Simulation summary

Within DFT-HSE06, the O-Si pair (Oᵢ–Si_C) in 4H-silicon carbide (4H polytype, charge +1, spin 1/2, on the quasi-cubic site of C, about C1 symmetry, nucleus: C with 4 Si at 1.86 to 1.90 Å, 3.08 Å from the atom with the most spin, mean of 2 alike) (remark: this charge is never the stable one) is found to have a carbon-13 contact hyperfine coupling of 12.7 MHz, a dipolar ¹³C hyperfine coupling constant T (A∥ = a_iso + 2T) of 2.76 MHz, a spin density integrated over the atom's Voronoi cell of 0.027 electrons, an atomic s spin population ρs (PAW sphere) of 0.002 electrons and a l = 1 component of the spin population in the atom's PAW sphere of 0.014 electrons.